crystal; symmetry; theory; strongest infrared line [cm-1]; strongest infrared line's intensity [km/mol]; total infrared intensity [km/mol]; highest polar longitudinal frequency [cm-1]
scandium tin fluoride ScSnF7; No. 4; DFT-r2SCAN; 550; 498; 3294; 665